First-principles data

Formula & Case & Functional & Mean internal parameter u \\
\hline
Sr-Ge co-doped wurtzite GaN with 16.7% Sr and 16.7% Ge on the cation sites & fully relaxed, single Ga32Sr8Ge8N48 SQS & r2SCAN+rVV10 & 0.3792 \\